First-principles data

Within DFT-HSE06, tetragonal Bi4Sc4Te3Se (I4mm) (remark: doubtful: it includes the strain energy of another functional's geometry) is found to have an enthalpy of formation of -0.9 eV per atom.
Within optB88-vdW, monoclinic NbZrHf6N8 (C2) (remark: doubtful: it includes the strain energy of another functional's geometry) is found to have an enthalpy of formation of -2.1 eV per atom.
cubic Zn2AuZr (Fm-3m) was studied in DFT-HSE06 (remark: doubtful: it includes the strain energy of another functional's geometry), where its enthalpy of formation equals -0.3 eV per atom.
Within DFT-PBEsol, Cd5SeTe4 (I-4m2) is found to have an enthalpy of formation of -0.4 eV per atom.
hexagonal FeTaGe (P-62m) was studied in DFT-PBEsol, where its enthalpy of formation equals -0.4 eV per atom.
Within SCAN+rVV10, monoclinic At2BrCl5 (Cm) is found to have an enthalpy of formation of -0.5 eV per atom.
trigonal InAg6Ba2 (P-3m1) was studied in mBEEF (remark: doubtful: it includes the strain energy of another functional's geometry), where its enthalpy of formation equals -0.3 eV per atom.
Within WC, MgHgS2 (Cm) (remark: doubtful: it includes the strain energy of another functional's geometry) is found to have an enthalpy of formation of -0.9 eV per atom.
Within PET-OMat-S (machine-learned potential), cubic NiRhTa6 (Pm-3) is found to have an enthalpy of formation of -0.2 eV per atom.
NiCu2Al (P4/mmm) was studied in DFT-r2SCAN, where its enthalpy of formation equals -0.3 eV per atom.
rhombohedral AlIn3PSb3 (R3m) was studied in WC, where its enthalpy of formation equals -0.1 eV per atom.
Within DFT-r2SCAN, Cs2WOBr5 (I4mm) is found to have an enthalpy of formation of -1.6 eV per atom.
orthorhombic In2Pd3Sb (Cmcm) was studied in DFT-HSE06 (remark: doubtful: it includes the strain energy of another functional's geometry), where its enthalpy of formation equals -0.6 eV per atom.
cubic Hg3ZnTe4 (P-43m) was studied in vdW-DF-C09 (remark: doubtful: it includes the strain energy of another functional's geometry), where its enthalpy of formation equals -0.1 eV per atom.
Within DFT-PBEsol, orthorhombic Cu2Ir8SrBa3Sb6 (Fmm2) is found to have an enthalpy of formation of -0.4 eV per atom.
tetragonal Zr2N (I41/amd) was studied in DFT-PBEsol, where its enthalpy of formation equals -1.4 eV per atom.
rhombohedral NiCo3O8 (R-3m) was studied in r2SCAN+rVV10, where its enthalpy of formation equals -1.0 eV per atom.
monoclinic V4ZrHf3C6N2 (Pm) was studied in PET-OMAD-S (machine-learned potential), where its enthalpy of formation equals -1.0 eV per atom.
Cd3ZnTe2Se2 (C2) was studied in DFT-PBEsol, where its enthalpy of formation equals -0.5 eV per atom.
orthorhombic Si3C2 (Imm2) was studied in DFT (LDA), where its enthalpy of formation equals 0.0 eV per atom.
Within DFT-r2SCAN, tetragonal NiRu4Y5 (P4/mmm) is found to have an enthalpy of formation of -0.3 eV per atom.
monoclinic ZnPt2Si2 (C2/m) was studied in DFT-r2SCAN, where its enthalpy of formation equals -0.5 eV per atom.
monoclinic NbTaIn2O8 (P2) was studied in r2SCAN+rVV10 (remark: doubtful: it includes the strain energy of another functional's geometry), where its enthalpy of formation equals -2.6 eV per atom.
Within DFT-HSE06, orthorhombic CuZr2Si4 (Cmcm) (remark: doubtful: it includes the strain energy of another functional's geometry) is found to have an enthalpy of formation of -0.6 eV per atom.